Simulation summary

β-Si3N4 (P63/m), Y on Si's site, charge 0, spin 1/2, about Cs symmetry, nucleus: N with 2 Si at 1.73 Å and 1 Y at 2.17 Å, with the most spin
functional: HSE06 hybrid DFT
principal ¹⁴N hyperfine value (smallest in size): -11.5 MHz
principal ¹⁴N hyperfine value (middle in size): -11.9 MHz
principal ¹⁴N hyperfine value (largest in size): 89.1 MHz
core-polarization part of the isotropic ¹⁴N hyperfine coupling: -33.2 MHz